Computed values

TlGa3AlAs5 in R3m | DFT-r2SCAN | E_form: -0.4 eV/atom
Rb2Pd3Se4 in Fddd | DFT-PBEsol | E_form: -0.7 eV/atom
Ti4WN5 in Immm | DFT-PBEsol | E_form: -1.6 eV/atom
ZrSiC2 in P3m1 | DFT-PBE | E_form: -0.1 eV/atom
Pb2ZrTiO6 (PZT 50/50) in R3m | DFT-PBEsol | E_form: -2.5 eV/atom
InGaAs2 in P3m1 | PET-OMAD-S (machine-learned potential) | E_form: -0.2 eV/atom
ZrNbSi2 in Pmc21 | DFT-PBEsol | E_form: -0.8 eV/atom
TaSi4C5 in P3m1 | DFT-PBEsol | E_form: -0.1 eV/atom
In2PN in P-4m2 | DFT-PBEsol | E_form: 0.0 eV/atom
Er3V11B4 in P6/mmm | DFT-PBE | E_form: -0.1 eV/atom
LuGa3O6 in Cm | DFT-PBEsol (remark: doubtful: it includes the strain energy of another functional's geometry) | E_form: -2.2 eV/atom
Bi2Ga2AlN5 in I-4m2 | DFT-PBEsol | E_form: 0.0 eV/atom